Calculated properties

Calculations on AgCuSb (space group F-43m) with r²SCAN yield a volume of 19.5 Å^3/atom.
With GGA-PBEsol, we obtain for digold trioxide (space group Fdd2) a formation energy from the elements of -0.13 eV/atom. In the lab, it shows a formation enthalpy of -12.98 kJ/mol (298 K).
With r²SCAN, we obtain for Cu4LiNa3S4 (space group C2/m) a formation energy from the elements of -0.80 eV/atom.
Calculations on RhRu3 (space group P63/mmc) with SevenNet-l3i5 (machine-learned potential) (remark: without LO-TO splitting) yield a highest-frequency Γ mode without LO–TO splitting of 238 1/cm.
With revTPSS, we obtain for CoFe2Pb (space group F-43m) a formation energy from the elements of 0.32 eV/atom.
With GGA-PBEsol, we obtain for half-Heusler TiCoAs (space group F-43m) a conduction-band effective mass of 2.71 m_e.
With r²SCAN, we obtain for Ba2YAuO6 (space group Fm-3m) (remark: doubtful) a directionally averaged hole effective mass (harmonic mean) of 2.740 m_e.
Calculations on BiSe3Sr (space group C2/m) with GGA-PBEsol yield a lowest q = 0 optical phonon frequency ν_opt (minus sign if imaginary) of 43.09 1/cm, a mean high-frequency relative permittivity of 12.24 and a polarization-averaged long-wavelength refractive index of 3.499.
With r²SCAN, we obtain for Mg2Cd3Te5 (space group I-4m2) (+2.4% uniaxial strain along [100], other dimensions held) (remark: without LO-TO splitting) a highest-frequency Γ mode without LO–TO splitting of 269 1/cm.
With r²SCAN, we obtain for CIn2OZr4 (space group P-3m1) a volume of 17.9 Å^3/atom.
Calculations on Se2Te (space group R-3m) with HSE06+D3(BJ) yield a calculated electronic band gap of 0.40 eV.
Calculations on Hg4S2SeTe (space group I-4) with GGA-PBEsol yield a volume of 28.3 Å^3/atom.
Calculations on indium sulphide (space group Imm2) ([100] axis strained by +2%, remaining dimensions unchanged) with r²SCAN yield a calculated smallest direct gap of 1.317 eV. When unstrained In2S3 (β, I41/amd) is measured, the smallest direct gap is 2.03 eV (300 K, optical).
Calculations on In2Al5As6Sb (space group R3m) (-1.5% biaxial strain in the (0001) plane) with GGA-PBEsol (remark: without LO-TO splitting) yield a highest-frequency Γ mode without LO–TO splitting of 368 1/cm.
Calculations on AsB4N2P (space group P3m1) with r²SCAN yield a crystallographic density D_x of 3.986 g/cm^3, an average nearest-neighbor distance of 1.719 Å, a lattice parameter a of 2.954 Å, a c lattice constant of 9.767 Å and an average distance from the B site to its first coordination shell of 1.788 Å.
With HSE, we obtain for AsNb3P3Ta (space group Cm) a volume of 16.0 Å^3/atom.
Calculations on Ba4P2O (space group Cmce) with r²SCAN yield a volume of 31.9 Å^3/atom.
With SevenNet-0 (machine-learned potential), we obtain for Ni3In2Te2 (space group R-3m) a formation energy from the elements of -0.24 eV/atom.
With r²SCAN, we obtain for cubic CaSiO3 perovskite (space group Pm-3m) (+4.5% biaxial strain in the (110) plane, other dimensions held) (remark: without LO-TO splitting) a highest-frequency Γ mode without LO–TO splitting of 661 1/cm.
Calculations on BaF6Mo (space group R-3) with optB88-vdW yield a near-Fermi-level density of states (DOS, window half-width ≈ 0.2 eV) of 0.985 states/eV per atom, a spin polarisation near the Fermi level of 100 % and a largest atomic spin magnetic moment of 1.707 μ_B.
Calculations on Cu5Rh (space group Cmmm) (applied [100]–[001] shear of +1.8%) with GGA-PBEsol yield a near-Fermi-level density of states (DOS, window half-width ≈ 0.2 eV) of 0.483 states/eV per atom, an energy relative to the unstrained structure of 1.107 meV/atom and a τ of 1.655 GPa.
Calculations on Mg2ZnO3 (space group P4/nmm) (-1.5% uniaxial strain along [100]) with vdW-DF2 yield a volume of 10.1 Å^3/atom.
With r²SCAN, we obtain for Cs4Na4PoTe3 (space group I4mm) a conduction-band effective mass of 0.24 m_e.
With HSE, we obtain for CdSe2Te2Zn3 (space group Pm) (biaxially strained by -2.4% in the (010) plane) a calculated electronic band gap of 1.52 eV.
With GGA-PBEsol, we obtain for AlCe3N (space group Pm-3m) a net spin moment of 0.34 Bohr magnetons per atom.
Calculations on L12 tantalum trialuminide with r²SCAN yield a formation energy from the elements of -0.19 eV/atom. When TaAl3 (I4/mmm) is measured, the formation enthalpy is -26.1 kcal/mol, or -0.283 eV/atom (298 K).
Calculations on GaKS4Si (space group I-4) with vdW-DF2 yield a directionally averaged hole effective mass (harmonic mean) of 1.945 m_e, a Voigt–Reuss–Hill shear modulus of 14.90 GPa, an E_Hill of 37.50 GPa, an elastic stiffness constant C11 of 51.35 GPa and an elastic stiffness constant C12 of 16.29 GPa.
With r²SCAN, we obtain for Br2Cl4PbRbSb (space group C2) a formation energy from the elements of -1.35 eV/atom.
Calculations on ZnGa2Se3S (space group Cm) with GGA-PBEsol yield a conduction-band effective mass of 0.14 m_e.
Calculations on O8P2SnSr (space group C2/m) with MACE-MPA-0 (machine-learned potential) yield a Voigt–Reuss–Hill shear modulus of 42.59 GPa, an E_Hill of 105.8 GPa, a Hill-averaged Poisson ratio of 0.241, a longitudinal acoustic velocity (polycrystalline average) of 5.643 km/s, an isotropic aggregate V_S of 3.295 km/s and an elastic-constant Debye temperature T_D of 451.6 K.
With r²SCAN, we obtain for Ag3LaPt2 (space group P6/mmm) a formation energy from the elements of -0.48 eV/atom.
Calculations on La6IrO12 (space group R-3) with MACE-MPA-0+D3(BJ) (machine-learned potential) yield an elastic stiffness constant C44 of 46.80 GPa, a Hill-averaged Poisson ratio of 0.326, a longitudinal acoustic velocity (polycrystalline average) of 5.198 km/s, an isotropic aggregate V_S of 2.640 km/s and an elastic-constant Debye temperature T_D of 350.1 K.